| compound | symmetry | case | method | volume change [%] |
|---|---|---|---|---|
| bromoform (CHBr3) | P63 | at 3 GPa | HSE06+D3 | -22.72 |
| HfRhIn$_5$ | P4/mmm, #123 | at 0.5 GPa | DFT-r2SCAN | -0.523 |
| TaMnPd6 | P4/mmm | at 10 GPa | DFT-PBEsol | -4.287 |
| Hf$_2$Ta$_2$S$_5$Se$_3$ | P3m1, #156 | at 6 GPa | r²SCAN+D3(BJ) | -10.37 |